Computed values

Calculations on Ga2AlAs2P (Cm) with r²SCAN+D3(BJ) (remark: doubtful) yield a CBM effective mass of 0.19 mₑ. Calculations on Sr$_4$SeS$_5$ (Cm) with DFT (r2SCAN) (remark: without LO-TO splitting) yield a highest Γ-point phonon frequency of 415 cm-1. With HSE12s, we obtain for W$_2$Al (I4/mcm) a calculated bandgap energy of 0.00 eV. Calculations on YInSbAsO$_8$ (I-4m2) with AM05 yield an atomic volume of 13.6 Å^3/atom.